Simulation summary

According to GGA-PBEsol, Ag3Ni3Sn2 (space group Pm) ((001)-plane biaxial strain: +1.2%) has a density of electronic states g(E) within roughly 0.2 eV on either side of the Fermi level of 0.509 states/eV per atom. At the PET-OMAD-S (machine-learned potential) level, SnNb2CGe2 (space group I-4m2) shows an enthalpy of formation of 0.2 eV atom⁻¹.